Calculated properties

Within RPBE ΔSCF on r²SCAN+rVV10 geometries, an O atom (in OH; bonded to H, and to 4 Cu of the surface) of the adsorbed product of the step H2O → OH* + H* (H2O dissociates at a bond to H) on uncovered (100) face of copper (at a coverage of 0.99/nm²) (remark: the product may have lower forms) is found to have a BE(O 1s) relative to the Fermi edge with single-line experimental calibration of 531.39 eV.

Within r²SCAN ΔSCF on r²SCAN+rVV10 geometries, an O atom (bonded to C) of intact adsorbed CO on p(2×2) asymmetric-dimer phase of clean Si0.5Ge0.5(100) (at a coverage of 0.82/nm²) (remark: one random arrangement of the alloy; less sure, as electrons probably drifted into a level that the hole pulls down) is found to have a binding energy Eb of the oxygen 1s level with respect to the vacuum level of the surface without adsorbates (calibrated to one measured line) of 538.28 eV.

A surface O atom (bonded to H and Si, and to Al of the adsorbate; donating an H bond to O; 0.9 Å below the adsorbate-free surface's top heavy atom) beside the adsorbed product of the step O-H* + AlMe2(OiPr) → O-AlMe(OiPr)* + CH4 on am-SiO2 with a surface OH concentration of 4.1 per nm² (at a coverage of 0.69/nm²) was studied in PBEsol ΔSCF on r²SCAN+rVV10 geometries (remark: its lab check passed, but had no case like this; one small patch, and a learned potential made the glass; the surface is metastable, as it has a lower form; the product may have lower forms), where its binding energy Eb of the oxygen 1s level with respect to the vacuum level of the surface without adsorbates (calibrated to one measured line) equals 539.64 eV and its oxygen 1s core-electron binding energy shift (ΔCEBE) from the same level in the substrate equals 1.48 eV.

Within PBEsol ΔSCF on r²SCAN+rVV10 geometries, a surface O atom (bonded to H and Zn, and to Sn of the adsorbate; donating an H bond to O; 0.6 Å above the adsorbate-free surface's top heavy atom) beside the adsorbed product of the step O-SnCl3* + H2O → O-SnCl2(OH)* + HCl (earlier: SnCl4 binds at O-H and loses Cl as HCl) on hydroxylated wurtzite ZnO(0001), with 5.6 bridging OH per nm² (coverage 0.92 per nm²) (remark: its lab check passed, but had no case like this; the slab has an unscreened polarization field; the slab's own field lowers the top's lines by roughly 0.2 eV against the substrate's; the product may have lower forms) is found to have a binding energy Eb of the oxygen 1s level with respect to the vacuum level of the surface without adsorbates (calibrated to one measured line) of 534.45 eV and an oxygen 1s core-electron binding energy shift (ΔCEBE) from the same level in the substrate of 0.93 eV.